Formula & Case & Functional & Mean N–Cu bond distance between adsorbate and surface [Å] & Mean Bader charge of the largest adsorbed fragment of a molecule [e] & Inhibitor-induced change in the dipole moment of the cell, relative to the uninhibited surface, positive if its positive end points away from the surface [e Å] \\
\hline
bare Cu(111) & full inhibitor layer of 1,2,4-triazole (bound by triazole → C2H2N3* + ½ H2), 1.48 nm² cell, 5.4 molecules per nm² & r2SCAN+rVV10 & 2.02 & -0.59 & -0.80 \\